{"formula": "monoclinic Zn5CuHf6", "sg": "No. 12", "case": "Au_Zn (site 1 of 3), 1 out of 10", "xc": "PBEsol", "substitution energy [eV]": -0.4}
{"formula": "tetragonal Rh9WSc2", "sg": "No. 123", "case": "Nb_W, 1 out of 4", "xc": "PBEsol", "substitution energy [eV]": -0.9}
{"formula": "cubic RhNb3", "sg": "No. 223", "case": "Hf_Nb, 1 out of 24", "xc": "PBEsol", "substitution energy [eV]": -0.2}
{"formula": "tetragonal PbTl4Te3", "sg": "No. 140", "case": "Cl_Te (8-fold site), 1 out of 12", "xc": "HSE06", "remark": "doubtful: it includes the strain energy of another functional's geometry", "substitution energy [eV]": -0.3}
{"formula": "tetragonal AlMnV4", "sg": "No. 123", "case": "Zr_V (next to 4 Al, 1 Mn and 9 V), 1 out of 16", "xc": "r²SCAN+SOC", "substitution energy [eV]": 0.5}
{"formula": "trigonal TiHf2SiC4", "sg": "No. 156", "case": "Ta_Ti, 1 out of 4", "xc": "PET-OMat-S (machine-learned potential)", "substitution energy [eV]": -0.1}
{"formula": "cubic YB6", "sg": "No. 221", "case": "N_B, 1 out of 48", "xc": "r²SCAN+D3(BJ)-ATM+SOC", "remark": "doubtful: it includes the strain energy of another functional's geometry", "substitution energy [eV]": 2.7}
{"formula": "TaWMo14", "sg": "P4/mmm", "case": "Hf substituting for Mo (site 3 of 5), 1 in 28", "xc": "r2SCAN", "substitution energy [eV]": -0.4}
{"formula": "Ta2VO6", "sg": "P42/mnm", "case": "Mn substituting for V, 1 in 4", "xc": "r2SCAN", "remark": "not the ground state", "substitution energy [eV]": 0.7}
{"formula": "monoclinic HgCu2GeSe2Te2", "sg": "No. 5", "case": "Au_Hg, 1 out of 4", "xc": "PET-OMAD-S (machine-learned potential)", "substitution energy [eV]": 0.4}
{"formula": "monoclinic TiSe3", "sg": "No. 11", "case": "P_Se (site 3 of 3), 1 out of 24", "xc": "rVV10", "substitution energy [eV]": 1.4}
{"formula": "monoclinic AlGa2As3", "sg": "No. 9", "case": "C_As (site 3 of 3), 1 out of 24", "xc": "PBEsol", "substitution energy [eV]": 2.3}
{"formula": "Ti6VSb2", "sg": "P-62m", "case": "Pb substituting for Sb, 1 in 6", "xc": "PBEsol", "substitution energy [eV]": 1.3}
{"formula": "tetragonal Zn2SiO4", "sg": "No. 122", "case": "As_Si, 1 out of 6", "xc": "LDA", "remark": "doubtful: it includes the strain energy of another functional's geometry", "substitution energy [eV]": 6.3}
{"formula": "tetragonal Mg3BN3", "sg": "No. 123", "case": "C_B, 1 out of 8", "xc": "PET-OMat-S (machine-learned potential)", "substitution energy [eV]": 2.2}
{"formula": "InAl2As3", "sg": "Cc", "case": "B substituting for Al (site 1 of 2), 1 in 12", "xc": "PET-OMat-S (machine-learned potential)", "substitution energy [eV]": 2.0}